We ran r2SCAN0 on Lu2ZrO5 [Cmcm] (remark: without LO-TO splitting) and found that its highest optical phonon frequency at Γ is 742 cm^-1. We ran HSE06, of the electrons alone, at long wavelengths on LiSc(CN<sub>2</sub>)<sub>2</sub> [C2/m, no. 12] and found that its birefringence Δn is 0.703 and its refractive index (RI) is 1.958. We ran r2SCAN+rVV10 on O3-NaCoO<sub>2</sub> and found that its ΔH<sub>f</sub> is -1.63 eV per atom. We ran r2SCAN meta-GGA on Pd<sub>6</sub>SiSb<sub>2</sub> [P-62m, no. 189] and found that its bandwidth of hyperbolic dispersion is 0.00 eV, its metric chroma (C*) is 8, its L* is 82, its color coordinate a* is -2, its CIELAB b* is 8 and its smallest principal value of ħω_p is 4.18 eV. When TiV<sub>3</sub>C<sub>4</sub> [R-3m, no. 166] is calculated with r2SCAN meta-GGA, the ΔH<sub>f</sub> is -0.65 eV per atom. We ran r2SCAN+rVV10 on the (100) surface plane of BeInAlSiAs<sub>4</sub> [I-4, no. 82] and found that its γ<sub>surf</sub> is 1.21 J/m². When LiAl<sub>2</sub>PS<sub>2</sub> [Cmc2<sub>1</sub>, no. 36] is calculated with r2SCAN meta-GGA, the ΔH<sub>f</sub> is -1.22 eV per atom. When NaTa3Ir3CuSn2Sb2 [R3m] (temperature: 300) is calculated with HSE06 hybrid DFT, the lattice thermal conductivity along the c axis at room temperature (BTE, HSE06) is 2.73 W/mK. We ran PBE0 on ScHf<sub>2</sub>TaO<sub>8</sub> [Immm, no. 71] and found that its calculated minimum vertical gap between the valence and conduction bands is 6.02 eV, its calculated SOC-corrected band gap is 5.81 eV, its ρ<sub>calc</sub> is 8.06 g cm⁻³ and its energy above the convex hull of competing phases is 36 meV atom⁻¹. We ran r2SCAN meta-GGA on the (201) surface plane of NdCrOSe<sub>2</sub> [C2/m, no. 12] and found that its γ<sub>surf</sub> is 0.72 J/m². We ran r2SCAN+rVV10 on the (0001) surface plane of ZrTaAsS [P3m1, no. 156] and found that its γ<sub>surf</sub> is 2.11 J/m². When AlBPN [R3m] is calculated with r2SCAN meta-GGA, the B<sub>0</sub> is 176 GPa. When Ga6W8Mo3Te5Se6S17 [P3] is calculated with HSE06 hybrid DFT, the calculated minimum vertical gap between the valence and conduction bands is 0.95 eV. We ran r2SCAN meta-GGA on V<sub>3</sub>GaC<sub>2</sub> [P6<sub>3</sub>/mmc, no. 194] and found that its ρ<sub>calc</sub> is 6.31 g cm⁻³, its energy above the convex hull of competing phases is -4 meV atom⁻¹, its crystal binding energy relative to isolated atoms is 5.95 eV per atom and its DOS(E<sub>F</sub>) is 0.57 per eV per atom. We ran GGA-PBEsol on the (110) surface plane of VWTc<sub>2</sub> [Fm-3m, no. 225] and found that its E<sub>vac</sub> − E<sub>F</sub> is 4.85 eV. We ran DD-r2SCANH with spin-orbit coupling on MgGeF<sub>6</sub> [R-3, no. 148] and found that its calculated E<sub>gap</sub> is 13.10 eV.